| Crystal | Symmetry | Case | Functional | Result |
|---|---|---|---|---|
| Cd4 S5 Te2 Zn3 | R3m | neutral Te-on-Cd antisite (site 2 of 4), 42-atom cell | DFT-r2SCAN | average outward displacement of the defect's nearest neighbors 0.186 Å; largest atomic shift in the host crystal 0.445 Å |
| Fe4Co3 | I4/mmm | - | DFT-r2SCAN | V/N 11.5 Å^3/atom |